r2SCAN gives CoSn2Si2 in C2/m a DOS near E_F (about ±0.2 eV) of 0.435 states/eV per atom.
PBEsol predicts that Ru5CoAl6 in Cmmm has an E_form of -0.62 eV per atom.
r2SCAN predicts that Co4Ag3 in I4/mmm (remark: doubtful: it relaxed to a cell whose proportions differ from the given one's by over 8%) has a computed energy band gap of 0.00 eV.
PBEsol0 predicts that In5PAs4 in Imm2 (+2.25% biaxial strain in the (100) plane, other dimensions held) (remark: doubtful: the k-mesh, or the interpolation on it, may be too coarse) has a computed energy band gap of 0.70 eV.
LDA predicts that TaSn4S8Se2 in P3m1 has a DOS near E_F (about ±0.4 eV) of 0.179 states/eV per atom.
r2SCAN gives Sc3IrO6 in R-3 ((0001) in-plane biaxial strain of -0.5%) a strain perpendicular to the (0001) plane of 0.632 %.
r2SCAN predicts that RhCu5 in Cmmm has an atomic volume of 11.9 A^3/atom.
PBEsol gives TaFe in Pm-3m (tetrahedral spin order) a computed energy band gap of 0.00 eV.